{"formula": "HgZnSeTe (11-20) surface", "sg": "P3m1, no. 156", "case": "thickness t = 10.7 Å", "xc": "r2SCAN+D4+SOC", "remark": "doubtful: it includes the strain energy of another functional's geometry", "γ_surf [J m-2]": 0.22}
{"formula": "CaLaPTe (11-20) surface", "sg": "R3m, no. 160", "case": "thickness t = 19.5 Å", "xc": "mBEEF", "remark": "doubtful: it includes the strain energy of another functional's geometry", "γ_surf [J m-2]": 0.86}
{"formula": "BaSnS3 (0 0 1) surface", "sg": "Pnma, no. 62", "case": "thickness t = 14.5 Å", "xc": "DFT-LDA", "remark": "doubtful: it includes the strain energy of another functional's geometry", "γ_surf [J m-2]": 0.74}
{"formula": "Ca2Mg3Zn (10-10) surface", "sg": "P63/mmc, no. 194", "case": "thickness t = 5.3 Å", "xc": "DFT-LDA", "remark": "doubtful: it includes the strain energy of another functional's geometry", "γ_surf [J m-2]": 0.76}
{"formula": "CrPd8", "sg": "I4/mmm", "case": "(100) surface, 4.1 Å film", "xc": "DFT (r2SCAN)", "remark": "not the ground state; doubtful", "γ_surf [J m-2]": 1.83}
{"formula": "La5Se4S (1 0 0) surface", "sg": "I4/mmm, no. 139", "case": "thickness t = 6.3 Å", "xc": "PET-OMat-S (machine-learned potential)", "γ_surf [J m-2]": 0.82}
{"formula": "Zr6Ti12O (0001) surface", "sg": "R-3m, no. 166", "case": "thickness t = 9.6 Å", "xc": "DFT (PBEsol)", "γ_surf [J m-2]": 2.08}
{"formula": "NaBi3O4Br2 (1 1 0) surface", "sg": "Amm2, no. 38", "case": "thickness t = 3.9 Å", "xc": "hybrid DFT (HSE06)", "γ_surf [J m-2]": 0.38}
{"formula": "Ti3Ag (1 0 0) surface", "sg": "P4/nmm, no. 129", "case": "thickness t = 7.2 Å", "xc": "hybrid DFT (HSE06)", "remark": "doubtful: it includes the strain energy of another functional's geometry", "γ_surf [J m-2]": 1.85}
{"formula": "Hf4NbC2N3 (1 1 0) surface", "sg": "I4mm, no. 107", "case": "thickness t = 4.5 Å", "xc": "hybrid DFT (HSE06)", "remark": "doubtful: it includes the strain energy of another functional's geometry", "γ_surf [J m-2]": 1.74}
{"formula": "Ti2V2W3 (10-11) surface", "sg": "R-3m, no. 166", "case": "thickness t = 3.7 Å", "xc": "DFT (r2SCAN)", "γ_surf [J m-2]": 2.83}
{"formula": "LaTi2Rh2 (1 0 0) surface", "sg": "I4/mmm, no. 139", "case": "thickness t = 4.3 Å", "xc": "DFT (r2SCAN)", "γ_surf [J m-2]": 1.60}
{"formula": "Y6C2PS3 (0 1 0) surface", "sg": "C2/m, no. 12", "case": "thickness t = 11.3 Å", "xc": "r2SCAN+SOC", "γ_surf [J m-2]": 1.91}
{"formula": "Y3ZnN (1 0 0) surface", "sg": "Cmcm, no. 63", "case": "thickness t = 3.5 Å", "xc": "hybrid DFT (HSE06)", "remark": "doubtful: it includes the strain energy of another functional's geometry", "γ_surf [J m-2]": 1.00}
{"formula": "Pd3Au2AgSn6 (1 0 0) surface", "sg": "C2/m, no. 12", "case": "thickness t = 19.8 Å", "xc": "DFT (PBEsol)", "γ_surf [J m-2]": 1.01}
{"formula": "Ti3Ge (1 0 0) surface", "sg": "Cmcm, no. 63", "case": "thickness t = 9.0 Å", "xc": "DFT (PBEsol)", "γ_surf [J m-2]": 2.45}
{"formula": "HgZn4S3Te2 (11-20) surface", "sg": "R3m, no. 160", "case": "thickness t = 6.1 Å", "xc": "SevenNet-l3i5 (machine-learned potential)", "γ_surf [J m-2]": 0.20}
{"formula": "ZrIn2Al (1 0 0) surface", "sg": "I4/mmm, no. 139", "case": "thickness t = 4.1 Å", "xc": "DFT-LDA", "remark": "doubtful: it includes the strain energy of another functional's geometry", "γ_surf [J m-2]": 1.54}
{"formula": "PdNi (11-20) surface", "sg": "P3m1, no. 156", "case": "thickness t = 7.9 Å", "xc": "WC", "remark": "doubtful: it includes the strain energy of another functional's geometry", "γ_surf [J m-2]": 2.20}
{"formula": "Cu2AlTeSe2 (1 1 0) surface", "sg": "Cmc21, no. 36", "case": "thickness t = 11.9 Å", "xc": "hybrid DFT (HSE06)", "remark": "doubtful: it includes the strain energy of another functional's geometry", "γ_surf [J m-2]": 0.35}
{"formula": "NbGa (1 1 0) surface", "sg": "I41/amd, no. 141", "case": "thickness t = 7.7 Å", "xc": "DFT (r2SCAN)", "γ_surf [J m-2]": 1.78}
{"formula": "SrBe2N2 (1 0 0) surface", "sg": "I4/mcm, no. 140", "case": "thickness t = 11.2 Å", "xc": "DFT (r2SCAN)", "γ_surf [J m-2]": 2.25}
{"formula": "CaAuAl2", "sg": "Cmcm", "case": "(001) surface, 7.0 Å film", "xc": "DFT (PBEsol)", "γ_surf [J m-2]": 1.38}
{"formula": "YPtAl (0 1 0) surface", "sg": "Pnma, no. 62", "case": "thickness t = 8.7 Å", "xc": "vdW-DF2", "remark": "doubtful: it includes the strain energy of another functional's geometry", "γ_surf [J m-2]": 1.18}
{"formula": "MgZn3SSe3 (11-20) surface", "sg": "P3m1, no. 156", "case": "thickness t = 7.9 Å", "xc": "DFT (r2SCAN)", "γ_surf [J m-2]": 0.39}
{"formula": "LaSnO (1 0 0) surface", "sg": "P4/nmm, no. 129", "case": "thickness t = 6.1 Å", "xc": "MACE-MPA-0 (machine-learned potential)", "γ_surf [J m-2]": 0.64}
{"formula": "MgCdZn2Se4 (0 1 0) surface", "sg": "Cm, no. 8", "case": "thickness t = 6.2 Å", "xc": "r2SCAN+D3(BJ)-ATM", "remark": "doubtful: it includes the strain energy of another functional's geometry", "γ_surf [J m-2]": 0.55}
{"formula": "Y4SiGeS2 (1 0 0) surface", "sg": "I-4m2, no. 119", "case": "thickness t = 5.6 Å", "xc": "r2SCAN+SOC", "remark": "doubtful: it includes the strain energy of another functional's geometry", "γ_surf [J m-2]": 0.78}
{"formula": "SnPtO4 (1 0 0) surface", "sg": "Cmmm, no. 65", "case": "thickness t = 9.8 Å", "xc": "hybrid DFT (HSE06)", "remark": "doubtful: it includes the strain energy of another functional's geometry", "γ_surf [J m-2]": 1.87}
{"formula": "PbGeTeO6", "sg": "P312", "case": "(11-20) surface, 5.1 Å film", "xc": "N12", "remark": "doubtful: it includes the strain energy of another functional's geometry", "γ_surf [J m-2]": 0.65}
{"formula": "CrRu3", "sg": "Pmmn", "case": "(001) surface, 4.6 Å film", "xc": "DFT (PBEsol)", "γ_surf [J m-2]": 2.98}
{"formula": "PuNiC2 (0 1 0) surface", "sg": "Amm2, no. 38", "case": "thickness t = 9.0 Å", "xc": "PBEsol+SOC", "γ_surf [J m-2]": 2.31}